## NiCoTi2O6 (R3)
r2SCAN+U results
maximum local moment m_max: 2.57 Bohr magnetons
volume magnetization μ0M: 0.00 T
energy change from FM to the most stable non-FM ordering: -11 meV per magnetic atom

## Cs2 Cu1 F6 Tl1 (Cmmm)
r2SCAN+rVV10 results
maximum local moment m_max: 0.74 Bohr magnetons
volume magnetization μ0M: 0.00 T
energy change from FM to the most stable non-FM ordering: -4.8 meV per magnetic atom